Compound  Space group  Functional  Result
LaYH2Cl4  P-6m2  r²SCAN+rVV10  mean Bader charge (La) 1.96 e; mean Bader charge (Y) 2.11 e; mean Bader charge (H) -0.61 e; mean Bader charge (Cl) -0.72 e
monoclinic Mn4GaAl5  C2/m, No. 12  r2SCAN  mean Bader basin volume (Mn) 15.6 Å³; mean Bader basin volume (Ga) 17.1 Å³; mean Bader basin volume (Al) 14.3 Å³
monoclinic IrSnP  P2_1/c, No. 14  r2SCAN  electrons per atom (filled shells, P 3p) 3.4; band centre from the Fermi level (filled shells, P 3p) -4.15 eV
Pb7SeBr12  R-3  r²SCAN+rVV10  volume 36.6 Å³ per atom